HSE06 gives the phosphorus-magnesium pair (P<sub>C</sub>–Mg<sub>Si</sub>) in 4H-SiC (4H polytype, charge 0, spin 1/2, on the quasi-cubic site of C and the quasi-cubic site of Si, about Cs symmetry, nucleus: C with 3 Si at 1.85 to 1.88 Å and 1 Mg at 2.13 Å, with the most spin) an isotropic ¹³C hyperfine coupling a of 50.7 MHz, an axial ¹³C hyperfine coupling b (A∥ = a + 2b) of 52.3 MHz, a net spin on the atom (in its Voronoi cell) of 0.551 electrons, a net s spin on the atom (in its PAW sphere) of 0.017 electrons and a net p spin on the atom (in its PAW sphere) of 0.296 electrons. r2SCAN gives a monolayer of NbOI<sub>2</sub>-type NbOClBr (Cl and Br on alternate bridges, with the metals paired across Cl) (optimized after seeding polar displacements) (remark: not checked against measurements) a lattice constant along the metal-oxygen chain axis of 3.883 Å, a lattice constant along the halogen-bridged axis of 6.907 Å, a thickness between its outer atomic planes of 3.90 Å, a metal dimerization (long minus short metal-metal distance across the halogen bridges) of 1.030 Å, an in-plane 2D polarization of 150 pC/m and an effective charge of a metal atom over its polar displacement of 9.6 e. rev-vdW-DF2 predicts that the band of the rock of CH3 bonded to C (mixed with the wag of CH2 bonded to C and Zn; the 2nd highest in wavenumber of 3 such; one mode per cell) at the reacting site after the step ZnEt2 → ZnEt* + Et* on bare Ir(111) surface (in-plane cell area of 1.0 nm²) (remark: such values missed their lab check in r2SCAN+rVV10; the product may have lower forms) has a harmonic wavenumber of 1105 cm-1. r2SCAN with a full core hole gives an O atom (neighbours Ga at 1.81 Å (which has 4 O), Ga at 1.88 Å (5 O), In at 2.10 Å (6 O); 3.44 Å from the defect) at an O vacancy (charge 0; the missing O was bonded to 3 In and 1 Ga; nearest metals In at 1.9 Å, In at 2.1 Å, In at 2.4 Å, Ga at 2.4 Å and Ga at 3.7 Å) in amorphous In-Ga-Zn-O (In:Ga:Zn = 3:2:1) (remark: such values missed their lab check; a learned potential made the glass; it may ionize in a larger cell) a shift of the onset of the O K-edge absorption (relative to the same atom without the defect) of -0.08 eV and a shift of the centroid of the O K-edge absorption (relative to the same atom without the defect) of 0.12 eV. PBE0-D3(BJ)/SMD//B3LYP-D4 with no outer waters gives the aqueous conversion of [Mo(C2H3O2)(OH)3(H2O)2] (distorted octahedral, triplet, ligand bound by 1 carboxyl O) to [MoO(C2H3O2)(OH)(H2O)3] (octahedral, singlet, ligand bound by 1 carboxyl O) (balanced by liquid water; ligand, in any protonation state: acetate) (remark: not checked against measurements) a standard Gibbs energy change at 25 °C of 36.2 kJ/mol. HSE06 predicts that C on Al's site next to Zn on Al's site in alpha-Al2O3 in R-3c (charge +1, spin 1/2, about C1 symmetry, nucleus: O with 2 Al at 1.83 to 1.91 Å and 1 Zn at 1.94 Å, with the most spin) has a net p spin on the atom (in its PAW sphere) of 0.650 electrons. r2SCAN predicts that an In atom (bonded to 6 O; 3.86 Å from the defect) at an O vacancy holding one H (charge -1; as H on metal; the missing O was bonded to 2 In and 2 Zn; nearest metals Zn at 1.7 Å, Zn at 2.0 Å, In at 2.1 Å, In at 2.1 Å and In at 3.1 Å) in amorphous In-Ga-Zn-O (In:Ga:Zn = 1:1:2) (remark: such values missed their lab check, which had only other elements; a learned potential made the glass; it may ionize in a larger cell; metals trap two of the electrons, and in HSE06 such forms are almost never as stable as charge +1; the sign means little, as η is near 1) has a quadrupole coupling C_Q of ¹¹⁵In of 180 MHz and a field-gradient asymmetry η of 0.96. HSE06 at r2SCAN's lattice gives the silicon-silicon pair (Si<sub>Hf</sub>–Si<sub>Hf</sub>) in HfSiO<sub>4</sub> in I4<sub>1</sub>/amd, tetragonal (q = +2, point group C1) (remark: further local modes may be missing) a mean distance from Si to 2 O neighbours (for the other of the defect's two Si) of 1.597 Å and a mean distance from Si to 3 O neighbours (for one of the defect's two Si) of 1.612 Å.